DFT results

compound, system, theory, remark, result
low-density a-InGaZnO4 (ρ = 5.53 g/cm³), "Ga atom (bonded to 4 O; 3.27 Å from the defect) at an O vacancy holding two H (charge 0; as two H on metals; the missing O was bonded to 2 In and 1 Zn; nearest metals In at 2.0 Å, Zn at 2.1 Å, In at 2.1 Å, Zn at 3.6 Å and Zn at 3.6 Å)", LAK on r2SCAN geometries, such values missed their lab check; a learned potential made the glass, quadrupole coupling C_Q of ⁷¹Ga -21.1 MHz
amorphous In-Ga-Zn oxide (In:Ga:Zn = 1:1:2), "Ga atom (neighbours O at 1.82, 1.83 and 1.85 Å; H at 1.67 Å; nearest metal Zn at 2.97 Å; 1.67 Å from the defect) at an O vacancy holding one H (charge -1; as H on metal; the missing O was bonded to 1 Ga and 2 Zn; nearest metals Ga at 1.8 Å, Zn at 2.0 Å, Zn at 2.6 Å, Zn at 3.2 Å and Zn at 3.7 Å)", LAK on r2SCAN geometries, "such values missed their lab check; a learned potential made the glass; it may ionize in a larger cell; metals trap two of the electrons, and in HSE06 such forms are almost never as stable as charge +1; includes a lasting rearrangement of the glass; the sign means little, as η is near 1", quadrupole coupling C_Q of ⁷¹Ga -11.5 MHz; field-gradient asymmetry η 0.89
amorphous GaZnO_x (Ga/Zn = 2/1), "Ga atom (bonded to 5 O; 3.54 Å from the defect) at an O vacancy (charge +2; the missing O was bonded to 1 Ga and 2 Zn; nearest metals Ga at 1.9 Å, Zn at 2.9 Å, Ga at 2.9 Å, Zn at 3.0 Å and Zn at 3.1 Å)", LAK on r2SCAN geometries, such values missed their lab check; a learned potential made the glass, quadrupole coupling C_Q of ⁷¹Ga 11.3 MHz
amorphous InGaO_x (In/Ga = 2/1), "Ga atom (bonded to 4 O; 1.77 Å from the defect) at an O vacancy (charge +2; the missing O was bonded to 2 In and 1 Ga; nearest metals Ga at 1.8 Å, In at 2.5 Å, In at 2.6 Å, In at 2.9 Å and In at 3.4 Å)", LAK on r2SCAN geometries, such values missed their lab check; a learned potential made the glass; includes a lasting rearrangement of the glass, quadrupole coupling C_Q of ⁷¹Ga 22.7 MHz
Ga2O3 in the amorphous state, "Ga atom (bonded to 4 O at 1.83 to 1.89 Å), defect-free, quenched sample 4", r2SCAN, "such values missed their lab check; a learned potential made the glass; the sign means little, as η is near 1", quadrupole coupling C_Q of ⁷¹Ga 10.4 MHz; field-gradient asymmetry η 0.90
amorphous InGaO_x (In/Ga = 1/5), "Ga atom (bonded to 6 O; 3.66 Å from the defect) at an O vacancy holding one H (charge -1; as H on metal; the missing O was bonded to 1 In and 3 Ga; nearest metals Ga at 1.5 Å, Ga at 2.1 Å, Ga at 2.1 Å, In at 2.3 Å and In at 3.5 Å)", r2SCAN, "such values missed their lab check; a learned potential made the glass; metals trap two of the electrons, and in HSE06 such forms are almost never as stable as charge +1", quadrupole coupling C_Q of ⁷¹Ga -16.3 MHz; field-gradient asymmetry η 0.70
amorphous InGaO_x (In/Ga = 1/2), "Ga atom (bonded to 4 O at 1.81 to 1.86 Å), defect-free, quenched sample 1", r2SCAN with semicore states, such values missed their lab check; a learned potential made the glass, quadrupole coupling C_Q of ⁷¹Ga 12.2 MHz
amorphous In-Ga-Zn oxide (In:Ga:Zn = 10:1:1), "Ga atom (bonded to 4 O at 1.81 to 1.88 Å), defect-free, quenched sample 1", r2SCAN, "such values missed their lab check; a learned potential made the glass; the sign means little, as η is near 1", quadrupole coupling C_Q of ⁷¹Ga 15.0 MHz; field-gradient asymmetry η 0.97